First-principles data

TaNb2Mn3 (space group P4/mmm), (110) surface, 8.6 Å film
functional: DFT-r2SCAN
work function: 4.64 eV

epsilon-InSe (space group P-6m2), sheet, 1 layer
functional: HSE06@PBE
ionization potential: 6.38 eV

(010)-oriented PPd$_2$ surface (space group Cmc2$_1$), 8.3 Å film
functional: BEEF-vdW
remark: doubtful
density of states within about 0.2 eV of the Fermi level: 0.445 states/eV per atom

(100)-oriented Ag$_2$GeS$_2$Se surface (space group Cmc2$_1$), 5.9 Å film
functional: HSE12s
theoretical band gap: 2.61 eV

(10$\bar{1}$0)-oriented As$_2$IrSc$_6$ surface (space group P$\bar{6}$2m), 12.6 Å film
functional: DFT-r2SCAN
surface energy: 0.92 J/m2

F$_2$Rb (space group I4/mmm)
functional: DFT-PBEsol
remark: doubtful: the average over energy may be far from the value at the Fermi level itself, and can even change the other way
density of states within about 0.4 eV of the Fermi level: 0.843 states/eV per atom

ordered WS$_{1.5}$Te$_{0.5}$ (space group P2/m), freestanding sheet, 1 layer
functional: HSE06+D3
electron effective mass: 0.43 m_e

CoNi$_4$Pd$_2$ (space group R3m)
functional: SevenNet-l3i5 (machine-learned potential)
shear modulus (Hill average): 68.84 GPa
Young's modulus (Hill average): 184.6 GPa
elastic constant C11: 303.4 GPa
elastic constant C12: 149.9 GPa
elastic constant C13: 123.2 GPa
elastic constant C33: 338.2 GPa

Cu$_4$W (space group Pm), O$_{\mathrm{i}}^{0}$, 30-atom cell, Cu-rich
functional: DFT-r2SCAN
formation energy: -2.29 eV

HLaO (space group R$\bar{3}$m), Vac$_{\mathrm{H}}^{0}$, 24-atom cell, from the pure elements
functional: DFT-HSE06
remark: doubtful: it includes the strain energy of another functional's geometry
formation energy: 1.34 eV

CaCuSn (space group P-62m)
functional: PET-OMAD-S (machine-learned potential)
elastic constant C44: 41.67 GPa
Poisson's ratio (Hill average): 0.273
longitudinal speed of sound in a polycrystal: 4.143 km/s
transverse speed of sound in a polycrystal: 2.315 km/s
elastic Debye temperature: 278.1 K

AlNaP$_2$Se$_6$ (space group C2), freestanding sheet, 1 layer
functional: HSE06+D3
electron affinity: 3.57 eV